GGA-PBE gives ordered Hf0.5Ti0.5Ge (Amm2) a lattice parameter along the a axis of 7.534 Å, a b-axis lattice constant of 3.842 Å, a c-axis lattice parameter of 4.874 Å, a crystal density of 8.747 g/cm3, a mean NN distance of 2.662 Å and a min. internuclear distance of 2.631 Å. GGA-PBE gives Sb substituting for S in Mg3SSe2 (P3m1) (1 in 4) a lattice parameter along the a axis of 4.204 Å, a c-axis lattice parameter of 10.39 Å, an average bond length at the dopant site (4 nearest neighbors) of 2.787 Å and a change in average atomic volume of 3.727 %. GGA-PBE predicts that Ta3GeSi5 (C2) has a lattice parameter along the a axis of 4.837 Å, a b-axis lattice constant of 8.392 Å, a c-axis lattice parameter of 6.630 Å, a crystal density of 9.329 g/cm3, a mean NN distance of 2.582 Å and a conventional unit cell angle β of 90.11 deg. r²SCAN predicts that a P-on-Te substitution in ordered CdSe0.5Te0.5 (R3m) (doped with 14.3% phosphorus) has a lattice parameter along the a axis of 4.433 Å, a c-axis lattice parameter of 21.99 Å, an average bond length at the dopant site (4 nearest neighbors) of 2.503 Å and a change in average atomic volume of -2.516 %. GGA-PBEsol gives a Ta-on-Sc substitution in cubic Laves phase Fe2Sc (1/8 substitution) a lattice parameter along the a axis of 6.848 Å, an average bond length at the dopant site (16 nearest neighbors) of 2.850 Å and a change in average atomic volume of -0.534 %. GGA-PBEsol gives cadmium telluride (CdTe) (Imm2) (+1% biaxial strain in the (110) plane) a lattice parameter along the a axis of 4.547 Å, a b-axis lattice constant of 4.637 Å and a c-axis lattice parameter of 6.558 Å. GGA-PBE gives Ga2NP (P3m1) (-4.5% biaxial strain in the (0001) plane) a lattice parameter along the a axis of 3.392 Å and a c-axis lattice parameter of 6.032 Å. GGA-PBEsol predicts that a Ge-on-Al substitution in CsCl-type AlIr (1/16 substitution) has a lattice parameter along the a axis of 2.996 Å, an average bond length at the dopant site (8 nearest neighbors) of 2.582 Å and a change in average atomic volume of 0.480 %. GGA-PBEsol gives In3GaN3As (Amm2) a lattice parameter along the a axis of 3.644 Å, a b-axis lattice constant of 7.246 Å, a c-axis lattice parameter of 10.37 Å, a crystal density of 6.442 g/cm3, a mean NN distance of 2.123 Å and a mean nearest-neighbour (NN) distance of indium for a coordination number of 3 of 2.207 Å. GGA-PBEsol gives ordered Ge0.5SiSn0.5C (I-4m2) a lattice parameter along the a axis of 3.475 Å and a c-axis lattice parameter of 15.21 Å. GGA-PBEsol gives ordered Ge0.2Si0.8 (C2/m) a lattice parameter along the a axis of 6.710 Å, a b-axis lattice constant of 3.876 Å and a c-axis lattice parameter of 15.94 Å. r²SCAN predicts that a Sb-on-Te substitution (next to 3 Hg and 1 Mg) in ordered Mg0.5Hg0.5Se0.5Te0.5 (R3m) (1/8 substitution) has a lattice parameter along the a axis of 4.433 Å, a c-axis lattice parameter of 43.91 Å, an average bond length at the dopant site (4 nearest neighbors) of 2.735 Å and a change in average atomic volume of -0.560 %.